Simulation summary

Formula, Space group, Case, Method, Remark, Result
ordered In0.625Ga0.25Al0.125N, "P3m1, no. 156", -, DD-r2SCANH, -, calculated largest energy gap near the Fermi level 1.389 eV; calculated energy gap between occupied and unoccupied states 1.389 eV
AgCoCl3, "Cmc2_1, no. 36", "two-dimensional crystal, 1-layer slab", r2SCAN+rVV10, not the ground state, maximum site-projected spin moment 2.564 Bohr magnetons